Calculated properties

formula  space group  method  largest atomic moment [μB]  magnetisation [T]
Cu<sub>2</sub>Ni<sub>2</sub>O<sub>5</sub>  C2/m  r2SCAN+U  1.65  0.27